{"formula": "Co2Pt8ZnCd", "sg": "I4/mmm", "xc": "PBEsol", "energy of mixing from CoPt4Zn and CoPt4Cd in the P4/mmm structure [meV/atom]": 13.48, "Poisson's ratio (Hill average)": 0.337, "longitudinal speed of sound in a polycrystal [km/s]": 4.469, "transverse speed of sound in a polycrystal [km/s]": 2.216, "elastic Debye temperature [K]": 304.2}